Relaxed structures from a DFT study of perovskite SrTiO3 with 2 Er for Ti and 1 O vacancy in 8 formula units; lowest arrangement found, stress-free

They can include metastable forms, forms that only their symmetry keeps from distorting, and reference structures, such as a clean host or a free molecule. Many lattices were held, and may come from another functional. Learned potentials proposed many of the starting structures, and made any amorphous part.

A crystal, started in the perovskite structure (2 Er, 23 O, 8 Sr and 6 Ti atoms), loosely relaxed in PBEsol with the lattice free:
39
Lattice="7.8115 0.0239 0.0155 0.0239 7.9182 0.0101 0.0154 0.0103 8.1248" pbc="T T T"
O 5.712 1.949 0.148
O 1.846 5.875 0.068
Ti 2.02 5.889 1.948
Ti 5.953 2.159 1.969
O 6.441 3.899 1.997
O 3.882 5.313 2.002
O 7.541 1.183 2.059
Er 1.921 1.845 2.094
Er 5.919 5.914 2.088
O 2.59 7.686 2.067
O 1.642 3.966 2.167
O 4.168 1.96 2.435
O 0.204 6.238 2.394
Sr 3.856 3.956 4.13
Sr 0.135 4.075 4.148
O 6.139 2.176 4.221
Sr 3.805 0.044 4.287
O 1.791 1.903 4.271
O 2.181 5.942 4.261
O 5.718 6.145 4.255
Sr 0.056 7.889 4.274
O 3.957 2.005 6.012
Ti 5.898 2.019 6.019
O 5.949 0.144 6.099
O 2.042 3.98 6.142
O 0.049 5.92 6.058
Ti 2.004 5.983 6.077
Ti 1.936 2.055 6.152
Ti 5.86 5.96 6.171
O 1.971 7.921 6.203
O 5.846 4.077 6.285
O 0.032 2.095 6.374
O 3.943 6.041 6.358
Sr 0.028 0.014 7.953
Sr 3.877 0.083 7.956
Sr 0.113 4.049 8.001
Sr 3.868 3.964 8.021
O 2.14 1.991 8.075
O 6.015 6.291 8.108

A crystal, started in the perovskite structure (2 Er, 23 O, 8 Sr and 6 Ti atoms), relaxed in r2SCAN+rVV10 with the lattice free:
39
Lattice="7.9546 0.0099 -0.0051 0.0099 7.9551 0.0114 -0.0054 0.0115 8.0737" pbc="T T T"
O 6.152 1.766 0.05
O 2.063 2.317 0.083
Sr 4.101 4.143 0.101
Sr 7.874 4.089 0.054
O 1.934 5.611 0.134
Sr 4.196 7.929 0.084
O 6.159 6.223 0.155
O 2.015 7.94 1.636
Ti 2.058 2.09 1.937
O 5.959 4.089 1.907
O 4.014 5.986 1.941
Ti 6.127 5.998 2.007
Ti 2.119 6.11 1.992
Er 6.078 1.96 2.202
O 0.043 5.927 2.199
O 2.078 3.887 2.29
O 3.808 1.845 2.529
O 5.993 7.812 2.473
O 0.332 1.883 2.623
Sr 4.089 4.034 3.922
O 2.152 6.202 3.901
Sr 0.064 4.014 4.083
Sr 0.028 7.794 4.133
O 5.927 5.753 4.202
Sr 4.155 7.857 4.21
O 6.033 2.369 4.34
O 2.212 3.751 5.524
O 6.17 0.081 5.931
O 1.947 0.229 5.956
Ti 5.95 1.96 6.15
Er 2.088 5.92 6.05
Ti 6.017 5.866 6.054
O 7.911 5.91 6.104
O 4.057 1.883 6.247
O 0.144 2.19 6.198
Ti 1.996 2.071 6.317
O 4.177 6.19 6.355
O 5.92 4.052 6.471
Sr 0.03 7.897 7.957

A crystal, started in the perovskite structure (2 Er, 23 O, 8 Sr and 6 Ti atoms), relaxed in PBEsol with the lattice free:
39
Lattice="7.9534 0.002 0.0014 0.002 7.9461 0.0378 0.0011 0.0383 8.0589" pbc="T T T"
O 6.081 1.724 0.056
O 2.015 2.406 0.087
Sr 4.166 4.066 0.056
Sr 7.914 4.086 0.143
O 2.222 5.702 0.148
Sr 7.868 7.829 0.107
O 5.903 6.172 0.177
O 2.087 0.092 1.592
Ti 2.05 1.895 1.888
O 6.083 4.06 1.923
O 0.096 5.942 1.94
Ti 5.939 5.961 2.037
Ti 1.974 5.832 2.064
Er 5.999 1.933 2.199
O 4.076 5.943 2.239
O 2.044 3.988 2.323
O 6.101 7.78 2.508
O 0.316 1.901 2.563
O 3.79 1.926 2.598
O 1.951 6.324 3.912
Sr 0.005 3.945 4.02
Sr 4.08 3.976 4.086
Sr 4.072 7.756 4.104
O 6.158 5.713 4.208
Sr 7.887 7.862 4.242
O 6.057 2.335 4.342
O 1.992 3.756 5.502
O 5.879 0.058 5.922
O 2.271 0.238 6.012
Er 2.034 5.922 6.041
Ti 6.053 5.837 6.055
O 4.166 5.867 6.096
O 0.144 1.874 6.162
Ti 5.911 1.933 6.16
Ti 1.968 2.064 6.324
O 4.055 2.2 6.267
O 7.899 6.177 6.358
O 6.169 4.033 6.473
Sr 4.045 7.822 7.971

A crystal, started in the perovskite structure (2 Er, 23 O, 8 Sr and 6 Ti atoms), relaxed in PBEsol with the lattice free:
39
Lattice="7.9303 0.008 -0.005 0.008 7.934 0.0109 -0.0052 0.0109 8.0866" pbc="T T T"
O 6.115 1.672 0.048
O 2.077 2.372 0.075
Sr 7.849 4.133 0.052
Sr 4.078 4.21 0.118
O 1.903 5.644 0.131
Sr 4.186 7.913 0.052
O 6.173 6.222 0.169
O 1.998 0.029 1.603
Ti 2.054 2.125 1.926
O 5.942 4.088 1.913
O 4.003 5.995 1.919
Ti 6.117 6.009 2.015
Ti 2.112 6.145 1.989
Er 6.053 1.962 2.191
O 0.049 5.941 2.24
O 2.069 3.917 2.286
O 3.793 1.871 2.547
O 5.966 7.799 2.535
O 0.327 1.905 2.614
Sr 4.063 4.062 3.893
O 2.177 6.243 3.904
Sr 0.049 4.02 4.079
Sr 0.039 7.827 4.123
O 5.894 5.712 4.208
Sr 4.153 7.919 4.246
O 6.018 2.302 4.354
O 2.206 3.728 5.489
O 6.178 7.893 5.936
O 1.915 0.218 5.995
Er 2.079 5.908 6.042
Ti 6.016 6.005 6.024
O 7.888 5.749 6.102
O 4.038 1.83 6.246
Ti 5.915 2.137 6.202
O 0.133 2.176 6.237
Ti 1.99 2.082 6.332
O 4.162 6.093 6.412
O 5.879 3.972 6.524
Sr 0.04 7.907 7.937

A crystal, started in the perovskite structure (2 Er, 23 O, 8 Sr and 6 Ti atoms), relaxed in LDA with the lattice free:
39
Lattice="7.8473 0.0089 0.0107 0.0089 7.8475 0.0132 0.0108 0.0133 8.0067" pbc="T T T"
O 6.039 1.714 0.073
O 1.969 2.298 0.081
Sr 7.771 4.041 0.052
Sr 4.046 4.077 0.128
O 1.891 5.522 0.13
Sr 4.184 7.83 0.128
O 6.119 6.16 0.168
O 1.98 7.845 1.596
Ti 2.017 2.045 1.92
O 5.888 4.029 1.89
O 3.976 5.888 1.894
Ti 6.049 5.918 2.004
Ti 2.09 6.021 1.969
Er 6.01 1.925 2.204
O 0.063 5.849 2.22
O 2.036 3.846 2.263
O 3.757 1.82 2.498
O 5.894 7.697 2.52
O 0.325 1.844 2.663
Sr 4.014 3.999 3.847
O 2.187 6.131 3.867
Sr 0.067 3.951 4.043
Sr 0.055 7.646 4.084
O 5.835 5.655 4.183
Sr 4.134 7.802 4.245
O 5.87 2.367 4.321
O 2.166 3.696 5.444
O 6.121 0.077 5.876
O 1.846 0.224 5.883
Er 2.084 5.831 5.995
Ti 5.942 5.79 6.019
Ti 6.049 1.959 6.109
O 0.085 2.19 6.139
O 7.819 5.805 6.056
O 3.954 1.828 6.242
Ti 2.106 2.031 6.267
O 4.134 6.156 6.364
O 5.826 3.993 6.465
Sr 0.081 7.797 7.846
